Computed values

formula, space group, theory, magnetic moment [Bohr magnetons per atom]
Rb2SiS3, "C2/m, monoclinic", r2SCAN+rVV10, 0.00
Hf6RuTe2, "P-62m, hexagonal", DFT (PBE), 0.00